formula  system  method  remark  atomic s spin population ρ_s in the PAW sphere [electrons]  p component of the local spin magnetization in the PAW sphere [electrons]  d-orbital spin population in the atom's PAW sphere [electrons]
melt-quenched amorphous InGaZnO4 (quench rate 270 K/ps)  In atom (neighbours O at 2.09, 2.12, 2.12, 2.22, 2.22 and 2.34 Å; nearest metal Ga at 3.13 Å; 4.75 Å from the defect) at an O vacancy (charge +1; the missing O was bonded to 1 In, 1 Ga and 1 Zn; nearest metals Zn at 1.7 Å, Ga at 2.1 Å, In at 2.5 Å, Ga at 3.2 Å and Ga at 3.5 Å)  LAK on r2SCAN geometries  a learned potential made the glass; this form is never the stable one in HSE06  0.002  0.002  0.001